First-principles data

Compound  Symmetry  Case  Method  Result
Ta3MoSi2C2  P3m1, no. 156  with the lattice vectors of Ta3MoGa2C2  PBEsol  DOS near E_F (about ±0.2 eV) 0.526 states/eV per atom
Ga3AlSb2As2  Pmm2, no. 25  -  PET-MAD-S 1.6 (machine-learned potential)  K_0 57 GPa
ZnGa2Te2Se2  C2, no. 5  -  MACE-MPA-0 (machine-learned potential)  average volume per atom 28.6 Å^3/atom
Rb3WO3F3  R3, no. 146  [1-100]–[11-20] shear strain: +1.5%  PBEsol  calculated E_g^dir 4.559 eV